Calculated properties

At the r2SCAN with spin–orbit coupling level, holes in B2 strontium monoxide shows a thermoelectric power at 300 K and a carrier density of 1e+18 cm⁻³ of 660 μV/K, a thermoelectric power at 300 K and a carrier density of 1e+19 cm⁻³ of 463 μV/K, a thermoelectric power at 300 K and a carrier density of 1e+20 cm⁻³ of 272 μV/K and a thermoelectric power at 300 K and a carrier density of 1e+21 cm⁻³ of 118 μV/K.
According to HSE06 with spin–orbit coupling, conduction electrons in monoclinic YCu2ScTe4 [P2/m] has a thermoelectric power at 300 K and a carrier density of 1e+18 cm⁻³ of -370 μV/K, a thermoelectric power at 300 K and a carrier density of 1e+19 cm⁻³ of -184 μV/K, a thermoelectric power at 300 K and a carrier density of 1e+20 cm⁻³ of -60 μV/K and a thermoelectric power at 300 K and a carrier density of 1e+21 cm⁻³ of -63 μV/K.